Simulation summary

With r2SCAN on r2SCAN+rVV10 geometries, we obtain for a surface Mo atom (bonded to O and 10 Mo, and to S of the adsorbate; 1.0 Å below the adsorbate-free surface's top heavy atom) beside intact adsorbed BuSH on Mo(110)-(2×1) with 0.5 ML of O in threefold hollow sites (coverage 0.89 per nm²) (remark: at best metastable, as a reacted form is lower) a Bader charge of Mo (ground state) of 0.46 e and a Bader charge of Mo (with the core hole, counting its charge) of 0.02 e.